Cd2Zn2S3Se in Pm by GGA-PBEsol → hole mass (harmonic mean over directions) 0.301 m_e
ordered Ge<sub>0.4375</sub>Si<sub>0.5625</sub> in Pm, +1.2% isotropic strain within the (010) plane by GGA-PBEsol → hole mass (harmonic mean over directions) 0.149 m_e, energy relative to the unstrained cell 3.612 meV/atom, mean in-plane stress, positive in tension 2.214 GPa
AlB7N8 in Cmm2 by PBE+D3(BJ) → hole mass (harmonic mean over directions) 1.681 m_e
TiSiC<sub>2</sub> in P3m1, -2.4% isotropic strain within the (0001) plane by GGA-PBE → hole mass (harmonic mean over directions) 0.587 m_e, energy relative to the unstrained cell 14.13 meV/atom, mean in-plane stress, positive in tension -8.248 GPa
ordered Hf<sub>0.5</sub>Ti<sub>0.5</sub>O<sub>2</sub> in R-3m by vdW-DF → hole mass (harmonic mean over directions) 0.659 m_e
Bi<sub>2</sub>Se<sub>3</sub> in Pnma, +1% isotropic strain within the (100) plane by PBE+D3(BJ) (remark: doubtful) → hole mass (harmonic mean over directions) 0.377 m_e; vs experiment: unstrained Bi2Se3 (R-3m): hole mass = 0.125 m_e
cubic perovskite CsPbF<sub>3</sub> by GGA-PBE → hole mass (harmonic mean over directions) 0.378 m_e
CaCdF4 in P4/mmm, -0.8% biaxial strain in the (100) plane by LDA → hole mass (harmonic mean over directions) 1.917 m_e, energy relative to the unstrained cell 0.851 meV/atom, mean in-plane stress, positive in tension -1.341 GPa
Mg<sub>2</sub>PBr in P-6m2 by GGA-PBEsol → hole mass (harmonic mean over directions) 0.581 m_e, shear modulus (Hill average) 13.54 GPa, Young's modulus (Hill average) 37.04 GPa, elastic constant C11 56.78 GPa, elastic constant C12 49.22 GPa
NaBiF2Cl2 in P4mm by GGA-PBE (remark: doubtful) → hole mass (harmonic mean over directions) 4.142 m_e
Al2O3 in Pna21, +1% biaxial strain in the (001) plane by r²SCAN+D3(BJ)-ATM → hole mass (harmonic mean over directions) 2.590 m_e, energy relative to the unstrained cell 2.595 meV/atom, mean in-plane stress, positive in tension 4.613 GPa
SnPbSeTe in Pmn2<sub>1</sub> by GGA-PBE → hole mass (harmonic mean over directions) 0.214 m_e